Computed values

Compound; Symmetry; System; Functional; Result
In2CTe; R3m; -; PET-MAD-S 1.6 (machine-learned potential); lowest Γ-point phonon frequency excluding acoustic modes (imaginary reported as negative) 60.82 1/cm
ordered Sc0.75In0.25N; R-3m; zinc substitutional on indium (Zn_In), substituted fraction x = 1/4; PET-OMAD-S (machine-learned potential); substitution energy E_sub 0.4 eV
Hf2N2O(101) surface; I4/mmm; 3.7 Å thick layer; HSE06@PBE; electron affinity (EA) 2.0 eV
HfZrTa4Nb6N12; Cm; -; PBEsol; "theoretical density 11.21 g/cm3; mean NN distance 2.182 Å; unit-cell parameter a 5.961 Å; unit-cell parameter b 11.02 Å; c-axis lattice parameter 7.893 Å; angle β between the conventional lattice vectors a and c 100.9 degrees"